Computed values

When a 2D sheet of ZrPbPBr is calculated with PBEsol, the lattice constant a is 3.562 Å, the b is 6.066 Å, the nearest-neighbor distance averaged over all atoms is 2.653 Å and the thickness between the outermost atoms is 7.455 Å.
We ran r2SCAN on the tantalum vanadium sulfide TaVS$_5$ [No. 6] and found that its DOS near E$_F$ (about ±0.2 eV) is 0.402 states/eV per atom.